Computed values

[r2SCAN] KNaNb2O6 (P4mm), 2 + 2 superlattice: median of the energy distribution of optical transitions = 6.016 eV
[G0W0+BSE] ordered Mg0.75Zn0.25Se (No. 215): median of the energy distribution of optical transitions = 5.741 eV
[DD-r2SCANH] Sc2InAlN4 (Pm): median of the energy distribution of optical transitions = 7.552 eV
[r2SCAN] chalcopyrite CuGaS2: median of the energy distribution of optical transitions = 5.787 eV
[N12] Cu2GeSSe2 (No. 36): median of the energy distribution of optical transitions = 2.822 eV
[LDA] antifluorite Mg2C: median of the energy distribution of optical transitions = 4.410 eV
[PBEsol] RbCN (No. 160): median of the energy distribution of optical transitions = 10.05 eV
[TASK] delafossite CuScO2 (No. 166): median of the energy distribution of optical transitions = 7.075 eV
[LDA] YSeS (No. 47), 1:1 superlattice: median of the energy distribution of optical transitions = 4.554 eV
[HSE06] tetragonal BaTiO3 (No. 99) (remark: doubtful: two programs disagree under PBEsol): median of the energy distribution of optical transitions = 9.171 eV
[HSE06] ordered CdSe0.25Te0.75 (No. 160): median of the energy distribution of optical transitions = 5.203 eV
[HSE06+BSE] Ge-III: median of the energy distribution of optical transitions = 2.471 eV
[PBEsol] TiGeO4 (No. 113), 2:2 superlattice: median of the energy distribution of optical transitions = 6.387 eV
[HSE06] CaBiSbO4 (No. 12), 2:2 superlattice: median of the energy distribution of optical transitions = 7.298 eV
[HSE03] ZnCdC2N4 (R-3m), 2 + 2 superlattice: median of the energy distribution of optical transitions = 8.117 eV
[N12-SX] Rb6TeSe5 (No. 157): median of the energy distribution of optical transitions = 7.034 eV